Calculated properties

- gas-phase silylation reaction HfI$_{4}$ + SiH$_{4}$ → Hf(SiH$_{3}$)I$_{3}$ + HI: ωB97M-V//ωB97X-D3(BJ) (remark: not checked against measurements) Δ‡H at 298 K (singlet PES, referenced to separated reactants) 198.7 kJ/mol
- gas-phase reaction AlH2(iPr) → AlH3 + propene: r²SCAN-D4//PBE0-D3(BJ) (remark: the same calculation in ωB97M-V missed its lab check; the saddle lies below the separated products) single-step enthalpy barrier at 298 K 92.6 kJ/mol
- gas-phase reaction WO2Cl2 + H2O → WO2Cl(OH) + HCl: r²SCAN-D4//PBE0-D3(BJ) (remark: not checked against measurements; the barrier from the reactants' complex may be much higher) ΔH‡ (298 K), one step, relative to separated reactants 30.6 kJ/mol
- the gas-phase reaction MoCpEt(CO)3 + SiH4 → MoCpH(CO)3 + SiH3Et: PBE0-D3(BJ) (remark: not checked against measurements; oxidative addition wasn't searched) ΔH‡ (298 K), one step, relative to separated reactants 257.7 kJ/mol, entropy of activation at 298 K and 1 bar (elementary step, from separated reactants) -141 J/(mol K)